- amorphous HfO2 with 6.7 OH per nm², reaction O-H* + InMe3 → O-InMe2* + CH4 (InMe3 = trimethylindium) at a full inhibitor layer of butanethiol (bound by BuSH + OH* → C4H9S* + H2O; 3.3 per nm²), 1.19 nm² cell: r²SCAN+rVV10 (remark: one patch of a glass that a learned potential made) TS bond length of the reacting H–C pair 1.44 Å, TS bond length of the reacting In–O pair 3.11 Å, TS bond length of the reacting O–H pair 1.23 Å, TS bond length of the reacting In–C pair 2.34 Å
- bare (0001) face of cobalt, reaction CoCp2 → Co(C5H5)* + C5H5* (CoCp2 = bis(cyclopentadienyl)cobalt) at a full inhibitor layer of butanethiol (bound by BuSH → C4H9S* + ½ H2; 6.1 per nm²), 1.47 nm² supercell: optB88-vdW//r²SCAN+rVV10 (remark: not checked against measurements; a surface atom is drawn up, over an unknown barrier; from a constrained structure, not a true saddle) E<sub>TS</sub> − E(separated reactants) 4.13 eV, shift of the transition-state energy by the inhibitor, inhibited less uninhibited surface, each at its best site 4.96 eV
- amorphous Si3N4 with 4.3 NH2 and 4.3 NH per nm², reaction [C6H5O]* + Ru(EtCp)2 → EtCp* + [C6H5O]Ru(EtCp) (Ru(EtCp)2 = bis(ethylcyclopentadienyl)ruthenium) at a full inhibitor layer of phenol (bound by phenol → C6H5O* + H*; 1.7 per nm²), less one molecule per cell,, 1.16 nm² cell, gas at 10 Pa: transition-state theory on optB88-vdW//r²SCAN+rVV10 (remark: not checked against measurements; from a constrained structure, not a true saddle; its edge-sharing tetrahedra may be unusually reactive; one patch of a glass that a learned potential made; the final products' energy is unknown; the slab has a lower form; with estimated vibrations) log10 of the net rate per site in s⁻¹ at 150 °C, ignoring competing reactions -49.8, log10 of the net rate per site in s⁻¹ at 250 °C, ignoring competing reactions -38.6, log10 of the net rate per site in s⁻¹ at 350 °C, ignoring competing reactions -32.6
- bare (110) face of molybdenum, reaction MoO2Cl2 → MoO2Cl2* (between the inhibitors) at a full inhibitor layer of hexanethiol (bound by HexSH → C6H13S* + ½ H2; 5.9 per nm²), less one molecule per cell,, 1.54 nm² supercell, gas pressure 10 Pa: transition-state theory on r²SCAN+rVV10 (remark: not checked against measurements; from a constrained structure, not a true saddle; the adsorbed precursor is ionized, so this holds only at about one per cell; the inhibitors move aside, over an unknown barrier; the reference layer relaxed to a lower form; the top may be a constrained point on the way into the layer; with estimated vibrations) log10 A (s⁻¹), reaction from the adsorbed state, 400 °C 12.2, log k (base 10, k in s⁻¹) for the surface reaction from the adsorbed state at 400 °C 6.5
- bare (111) face of copper, reaction [C2H3O2]* + Hf(OiPr)4 → OiPr* + [C2H3O2]Hf(OiPr)3* (Hf(OiPr)4 = tetraisopropoxohafnium) at a full inhibitor layer of acetic acid (bound by AcOH → C2H3O2* + ½ H2; 6.7 per nm²), less one molecule per cell,, 1.48 nm² supercell: optB88-vdW//r²SCAN+rVV10 (remark: not checked against measurements; an unconfirmed saddle) E<sub>TS</sub> − E(separated reactants) -0.26 eV, activation barrier from the adsorbed state 0.88 eV
- Si<sub>0.5</sub>Ge<sub>0.5</sub>(100):OH,H with OH on Si and H on Ge in each dimer, alternating sides along the row, reaction MoO2Cl2 → MoO2Cl* + Cl* (opening one of the surface's Si-Ge bonds), 1.22 nm² supercell, gas pressure 10 Pa: transition-state theory on HSE06-D3(BJ)//r²SCAN+rVV10 (remark: r2SCAN+rVV10 missed its lab check on sticking probabilities; a lower, reacted state exists; one random arrangement of the alloy; other bonds change too; with estimated vibrations) log k (base 10, k in s⁻¹) for the surface reaction from the adsorbed state at 250 °C 5.0
- clean TiN(100) surface, RuO4 adsorbed on a full inhibitor layer of 1-hexyne (bound by BuCCH → C6H9* + ½ H2; 5.6 per nm²), less one molecule per cell,, 1.78 nm² supercell, gas pressure 10 Pa: transition-state theory on rev-vdW-DF2//r²SCAN+rVV10 (remark: not checked against measurements; its electronic state is in doubt; the adsorbed precursor is ionized, so this holds only at about one per cell; with estimated vibrations) log10(equilibrium coverage) of the molecularly adsorbed species at 250 °C, as a fraction of sites and with reactions neglected -4.2
- Ru(0001), with a quarter layer of O in hcp hollows (2×2), reaction MoCl5 → MoCl4* + Cl*, 1.01 nm² cell, gas at 10 Pa: transition-state theory on rev-vdW-DF2//r²SCAN+rVV10 (remark: this method missed its lab check on sticking probabilities) Arrhenius activation energy of the reaction from the adsorbed state at 250 °C 0.09 eV, log k (base 10, k in s⁻¹) for the surface reaction from the adsorbed state at 250 °C 11.7, log10(k<sub>rev</sub>/s⁻¹) at 250 °C 7.5, log10 of the probability of reaction per gas-surface collision at 250 °C 0.0